When CdZn5S4Se2 [P3m1] (uniaxial strain ∥ [1-100]: -0.8%) is calculated with DFT (PBE), the lattice constant a is 3.948 Å, the cell parameter along the c axis is 19.59 Å, the mass density is 4.529 g/cm³, the avg. NN distance r_NN is 2.386 Å, the shortest Se nearest-neighbour distance is 2.453 Å and the maximum first-shell bond length around selenium is 2.663 Å.
When GaAlB2N4 [Amm2] (+2% uniaxial strain along [100], other dimensions held) is calculated with GW (G₀W₀@PBE), the calculated minimum direct band gap is 4.484 eV.
When ordered Ca0.5Ba0.5ZrO3 [P4/mmm] is calculated with DFT (PBE), the enthalpy of formation is -3.2 eV/atom.
We ran HSE06 hybrid DFT on Zn2SeTe [P3m1] and found that its calculated electronic band gap is 1.4 eV. When ZnSe0.5Te0.5 (alloy, F-43m) is measured, the band gap is 2.12 eV.
When β-copper(I) chloride (uniaxial strain ∥ [1-100]: -1%) is calculated with PW91, the calculated minimum direct band gap is 0.590 eV. As measured, unstrained CuCl (zincblende, F-43m) has a band gap of 3.4 eV.
We ran MACE-MPA-0+D3(BJ) (machine-learned potential) on ScGa3O6 [R3] (remark: without LO-TO splitting) and found that its ω_max(Γ) is 655 cm⁻¹.
When HfSiO4 (hafnium silicate) [F-43m] (uniaxial strain ∥ [111]: -2.4%) is calculated with HSE06@PBE, the calculated electronic band gap is 6.4 eV. Experiment gives unstrained HfSiO4 (amorphous) a band gap of 6.0 eV.
We ran PET-OMAD-S (machine-learned potential) on ordered CdS0.5Se0.5 [Cm] (ordered, space group Cm, 44% unlike pairs) and found that its mean atomic volume is 26 Å^3/atom.
When Ag (silver) [I4/mmm] is calculated with r2SCAN meta-GGA, the electronic DOS in a window of about ±0.2 eV centered on the Fermi energy is 0.259 states/eV per atom and the average electron speed at the Fermi level is 14.82 10⁵ m/s.
When ordered AlP0.5As0.5 [Cm] is calculated with DFT (PBE), the longitudinal acoustic velocity (polycrystalline average) is 6.647 km s⁻¹, the aggregate shear-wave velocity V_S is 3.801 km s⁻¹ and the Debye temperature Θ_D from the average sound velocity is 447.8 K.
We ran PET-OMat-S (machine-learned potential) on Ba2ScTaS6 [R-3] and found that its enthalpy of formation is -1.7 eV/atom.
When Sr2CaTi3O9 [Cmmm] (uniaxial strain ∥ [010]: -1%) is calculated with rigid-ion Morse (force field), the mean atomic volume is 12 Å^3/atom.